Calculated properties

- Ba2Zn4SnGe3 [P-4m2]: r²SCAN calculated E_gap 0.0 eV
- monoclinic TiUK₂N₄ [P2/m, monoclinic]: HSE calculated E_gap 1.8 eV
- orthorhombic HgCu₂GeTe₂S₂ [Fmm2, orthorhombic]: HSE calculated E_gap 0.5 eV
- triclinic Ba₂HTeO₆ [P1, triclinic]: HSE calculated E_gap 2.4 eV
- tetragonal PbNaRb₂F₆ [I4/m, tetragonal]: HSE calculated E_gap 1.3 eV
- Bi5Al3Cl12 [R-3c]: HSE calculated E_gap 2.4 eV
- monoclinic LaAsO [P2₁/m, monoclinic]: HSE calculated E_gap 0.0 eV
- rhombohedral Np₃NaCs₃S₈ [R3̄m, rhombohedral]: r2SCAN+rVV10 calculated E_gap 1.1 eV